LDA on r2SCAN+rVV10 geometries predicts that a free-standing (100) slab of tetragonal (P42/nmc) HfO2 with 8 cation layers (3 adsorbed HCl per face per 37 Å² surface unit cell, indices based on a 3.6 × 3.6 × 5.2 Å unit cell) (remark: not checked against measurements; some molecules are loosely bound and turn easily; sensitive to the arrangement of H) has a magnitude of the difference between its faces' vacuum levels of 0.00 eV.
HSE06 predicts that N on O's site in amorphous In2O3 (at an O site originally bonded to In at 2.15 Å, In at 2.17 Å, In at 2.20 Å, In at 2.33 Å) (remark: a learned potential made the glass; not checked against measurements, and a related check on crystals missed; one site in one model) has a reaction energy of filling the O vacancy (negative if favourable) (from ½N2, charge 0 when empty and -1 when filled, Fermi level at the conduction band minimum) of 0.92 eV and a reaction energy of filling the O vacancy (negative if favourable) (from ½N2, charge +2 when empty and -1 when filled, Fermi level at the conduction band minimum) of 1.43 eV.
PBE0-D3(BJ)/SMD//B3LYP-D4 with no outer waters predicts that the aqueous conversion of [TiOF(H2O)4]⁺ (distorted octahedral, singlet) to [TiF(OH)2(H2O)2]⁺ (trigonal bipyramidal, singlet) (H₂O(l) used to balance the equation) (remark: not checked against measurements) has a standard Gibbs energy change at 25 °C of 8.9 kJ/mol.
r2SCAN+rVV10 gives BH3 on p(2×2)-O/Ir(111), 0.25 ML O in fcc hollows (adsorbed without dissociation, 0.98/nm²) (remark: at best metastable, as a reacted form is lower in r2SCAN+rVV10) a deformation energy of the surface of 0.45 eV, a deformation energy of the adsorbate of 2.78 eV, an interaction energy of the deformed adsorbate and surface of -5.13 eV, a nonlocal dispersion term of the adsorption energy of -0.22 eV, a zero-point energy change on adsorption of 0.09 eV and a highest harmonic wavenumber of the adsorbate of 2570 cm-1.
ωB97M-V//r2SCAN+rVV10 predicts that the ligand transfer F* + SiHCl(CH3)2 → Cl* + SiHF(CH3)2, which hands Cl to the added Al atom (originally bonded to 5 F) on α-AlF3(01-12) with a single AlF3 ad-unit (in-plane supercell area: 1.92 nm2) (remark: not checked against measurements) has an adsorption energy before reaction (negative if bound) of -1.05 eV, a reaction energy (from the separated reactants to the separated products) of 0.13 eV, a reaction energy (from the separated reactants to the adsorbed products, before desorption) of -0.18 eV, a desorption energy of the gaseous product of 0.32 eV and a reaction energy (from the separated reactants to the separated products, in the surface's lowest form found) of -0.09 eV.
r²SCAN predicts that an In atom (with a share of the trapped electrons; neighbours O at 2.16, 2.21, 2.32 and 2.33 Å; nearest metal Zn at 2.73 Å; 1.9 Å from the defect) at an O vacancy (charge 0; the missing O was bonded to 2 In, 1 Ga and 1 Zn; nearest metals In at 1.9 Å, Zn at 2.0 Å, Ga at 2.0 Å, In at 2.1 Å and Zn at 3.3 Å) in amorphous InGaZnO4 (remark: a learned potential made the glass) has a gain of s electrons in the atom's sphere (relative to the same atom without the defect) of 0.13.
RPBE//rev-vdW-DF2 predicts that a layer of atomically adsorbed H on the (010) facet of ScSi terminated by scandium and silicon (indexed with c < a < b) (periodic surface cell of 1.16 square nanometres) (remark: not checked against measurements; the surface itself rearranges; the program warned about an electronic state) has a mean formation energy per adsorbate (23.2 per nm², against H2(g)) of 0.24 eV.
r2SCAN+rVV10 gives titanium-doped Hf0.5Zr0.5O2 in the polar Pca2_1 phase, Ti on 6.25% of cation sites ((001) film, +1% biaxial strain, one Hf15Zr15Ti2O64 SQS) a volume per cation site of 33.72 Å³, a mean polar displacement of the anions from their fluorite sites of 0.264 Å and a mean in-plane stress (positive if tensile) of 3.9 GPa.